Re₃S₄Se₄W, two-dimensional structure | MS2 (remark: doubtful: it includes the strain energy of another functional's geometry) | formation energy -0.32 eV per atom
AlAsBSb (R3m) | rSCAN (remark: doubtful: it includes the strain energy of another functional's geometry) | formation energy -0.07 eV per atom
Cl₆K₂RbSc (Fm-3m) | LAK | formation energy -2.33 eV per atom
Ag₂BiIn₂ (Cm) | AM05 | formation energy 0.07 eV per atom